## Sr2TiMnO6 [No. 225], F_O center, 1 of 24 replaced
PBE+U results
remark: not the ground state
total magnetic moment per cell: 13 μB
maximum local spin moment: 3.149 μB

## hexagonal GeSb4Te7 [No. 164], Ti_Sb center (site 1 of 2), 25% Ti-doped
DFT-LDA results
total magnetic moment per cell: 1 μB
maximum local spin moment: 0.836 μB

## K5Te3 [No. 2], P_Te center (10-fold site), 1 of 12 replaced
PBE0 results
remark: doubtful
total magnetic moment per cell: 1 μB
maximum local spin moment: 0.679 μB

## W2S3Se [P3m1], neutral W vacancy (next to 3 S and 3 Se), 24-atom cell
TPSS results
remark: doubtful: the moment doesn't fit the electron count, so bands are partly filled on this k-mesh
total magnetic moment per cell: 1.125 μB
maximum local spin moment: 0.186 μB

## Ga2Al3P3As2 [No. 8], Vac_Ga^{×} center (next to 2 As and 2 P), 30-atom host supercell
r2SCAN meta-GGA results
remark: doubtful: the moment doesn't fit the electron count, so bands are partly filled on this k-mesh
total magnetic moment per cell: 2.687 μB
maximum local spin moment: 0.209 μB

## Mg2TiGeO6 [No. 146], Al_Ti center, 1 of 4 replaced
DFT (PBEsol) results
total magnetic moment per cell: 1 μB
maximum local spin moment: 0.093 μB

## HfC [No. 186], N_C center (4-fold site), 1 of 16 replaced
DFT (PBE) results
remark: doubtful: the moment doesn't fit the electron count, so bands are partly filled on this k-mesh
total magnetic moment per cell: 0.667 μB
maximum local spin moment: 0.012 μB

## ZrSnS3Se [P3m1], P substituting for S (site 2 of 3), 1 in 12
r²SCAN+rVV10 results
remark: doubtful
total magnetic moment per cell: 0.125 μB
maximum local spin moment: 0.022 μB

## Cs2PtH6 [Fm-3m], Cr substituting for Pt, 1 in 4
DFT (PBE) results
total magnetic moment per cell: 2.03 μB
maximum local spin moment: 2.101 μB

## cubic BaZrO3, Vac_Zr^{×} center, 40-atom host supercell
HSE06 hybrid DFT results
remark: doubtful
total magnetic moment per cell: 4 μB

## Mo2SSe2Te [No. 156], Br_Se center (site 1 of 2), 1 of 8 replaced
DFT-LDA results
remark: doubtful
total magnetic moment per cell: 0.000 μB
maximum local spin moment: 0.000 μB

## Na2SiO3 [No. 36], N_O center (4-fold site), 1 of 18 replaced
DFT-LDA results
total magnetic moment per cell: 1 μB
maximum local spin moment: 0.402 μB

## Ge2Si [No. 156], Vac_Ge^{×} center (next to 1 Ge and 3 Si), 24-atom host supercell
r2SCAN meta-GGA results
remark: doubtful
total magnetic moment per cell: 0.435 μB
maximum local spin moment: 0.149 μB

## Cs2Tl2Cl3F3 [No. 160], Vac_Tl^{×} center (site 2 of 2), 30-atom host supercell
r2SCAN meta-GGA results
remark: doubtful: the moment doesn't fit the electron count, so bands are partly filled on this k-mesh
total magnetic moment per cell: 0.778 μB
maximum local spin moment: 0.186 μB

## Si [C2/m], neutral Si vacancy (site 2 of 4), 48-atom cell
HSE06 hybrid DFT results
remark: doubtful
total magnetic moment per cell: 2 μB

## TiSi2C3 [No. 119], Vac_Ti^{×} center, 54-atom host supercell
HSE03 results
remark: doubtful
total magnetic moment per cell: 0.250 μB
maximum local spin moment: 0.032 μB

## MnS [No. 166], Cu_Mn center, 1 of 14 replaced
DFT (PBEsol) results
total magnetic moment per cell: 4 μB
maximum local spin moment: 3.927 μB

## SnGe3Si2N8 [No. 6], Vac_Ge^{×} center (site 2 of 3), 28-atom host supercell
DFT (PBE) results
remark: doubtful: the moment doesn't fit the electron count, so bands are partly filled on this k-mesh
total magnetic moment per cell: 2.913 μB
maximum local spin moment: 0.628 μB

## Al3InPAs3 [No. 6], P_i^{×} center, 32-atom host supercell
r2SCAN meta-GGA results
remark: doubtful
total magnetic moment per cell: 1 μB

## Cd2ZnS3 [No. 44], Vac_Zn^{×} center, 30-atom host supercell
vdW-DF-cx results
remark: doubtful: the moment doesn't fit the electron count, so bands are partly filled on this k-mesh
total magnetic moment per cell: 1.002 μB
maximum local spin moment: 0.175 μB

## W4Se5S3 [Cm], Bi substituting for Se (site 3 of 5), 1 in 10
HSE06 hybrid DFT results
remark: doubtful: a missing or small moment may come from starting with too little spin, or none
total magnetic moment per cell: 0.000 μB
maximum local spin moment: 0.000 μB

## Ag2InGaTe4 [No. 82], Ti_Ga center, 1 of 5 replaced
r2SCAN meta-GGA results
total magnetic moment per cell: 1 μB
maximum local spin moment: 0.868 μB

## L12 NiPt3 [No. 221], Zn_Pt center, 4.17% Zn-doped
DFT (PBEsol) results
remark: doubtful
total magnetic moment per cell: 8.821 μB

## MnNiZn2Te4 [No. 25], P_Te center (next to 2 Mn and 2 Zn), doped with 25% phosphorus and biaxially strained by +2% in the (001) plane (tetragonal {001})
DFT (PBEsol) results
remark: doubtful: the moment doesn't fit the electron count, so bands are partly filled on this k-mesh
total magnetic moment per cell: 3.199 μB
maximum local spin moment: 3.310 μB